[MS1] Mg2HfZrN4 (magnesium hafnium zirconium nitride) [P2/m, monoclinic], under biaxial strain of +1.2% in the (010) plane: energy relative to the unstrained structure = 3.929 meV/atom, mean biaxial stress (tension positive) = 5.164 GPa